DFT results

Crystal; Space group; System; Functional; Calculated smallest direct gap [eV]
CuGaAsCl; I212121; at 8 GPa; HSE06 hybrid DFT; 1.499